Calculated properties

[DFT-PBEsol] Zn₃CdO₂Se₂ (C2, monoclinic): aggregate shear-wave velocity VS = 2.097 km s⁻¹, Debye temperature (elastic) = 272.0 K
[DFT-HSE06] LiLaAg₂ (R3̄m, rhombohedral): elastic tensor component C13 = 35.69 GPa, elastic tensor component C33 = 70.42 GPa, elastic tensor component C44 = 18.03 GPa, ν_VRH = 0.336, longitudinal acoustic velocity (polycrystalline average) = 3.312 km s⁻¹, aggregate shear-wave velocity VS = 1.646 km s⁻¹
[mBEEF] P₂Se (P2₁/m, monoclinic), biaxially strained by +1.5% in the (001) plane, cell otherwise fixed: calculated Eg = 0.52 eV
[DFT-PBEsol] Hf₂Ta₃NbC₄ (C2, monoclinic): enthalpy of formation = -0.74 eV/atom
[DFT-PBEsol] K₃InBr₄ (I4/mmm, tetragonal), +3.6% (001) biaxial strain (remark: without LO-TO splitting): highest-frequency Γ mode without LO–TO splitting = 128 cm⁻¹
[DFT-PBEsol] Cs₂RbCdF₆ (C2/m, monoclinic): density ρ = 4.585 g/cm³, average nearest-neighbour interatomic distance = 2.360 angstrom, lattice parameter a = 11.45 angstrom, b = 6.582 angstrom, cell parameter along the c axis = 6.763 angstrom, lattice angle β of the conventional cell = 124.8 °
[MACE-MPA-0 (machine-learned potential)] LaScGe₂ (Amm2, orthorhombic): volume per atom = 23.7 Å^3/atom
[DFT-PBEsol] MgBe₅S₂Te₄ (P3m1, trigonal): elastic tensor component C13 = 30.18 GPa, elastic tensor component C33 = 140.2 GPa, elastic tensor component C44 = 19.65 GPa, ν_VRH = 0.290, longitudinal acoustic velocity (polycrystalline average) = 4.850 km s⁻¹, aggregate shear-wave velocity VS = 2.639 km s⁻¹
[DFT-r2SCAN] ZnPb₂HgS₄ (P4̄2m, tetragonal), using the ZnCd₂HgS₄ cell parameters: calculated Eg = 0.58 eV
[SevenNet-0 (machine-learned potential)] BeHgCdSe₃ (Imm2, orthorhombic): bulk elastic modulus = 53 GPa
[optB86b-vdW+U] GdVO4 (P2/c), on the lattice of GdTaO4: net magnetization = 1.17 μB/atom
[HSE06+BSE] NaCl-type SrSe, -3.6% (001) biaxial strain: refractive index at 589 nm including excitonic effects = 2.526 [experimental value: unstrained SrSe (Fm-3m): refractive index = 2.22 (at 589 nm)]
[WC] La₂InSi (Amm2, orthorhombic): calculated Eg = 0.00 eV
[DFT-r2SCAN] L10 TaIr: average DOS within approximately ±0.2 eV of the Fermi level = 0.701 states/eV per atom, Fermi velocity averaged over the Fermi surface = 6.609 10⁵ m/s
[r²SCAN+D3(BJ)] CsCdP (P6̄m2, hexagonal): calculated direct gap Eg,dir = 0.682 eV
[r²SCAN+rVV10] GeSiC₂ (P6̄m2, hexagonal): calculated Eg = 1.76 eV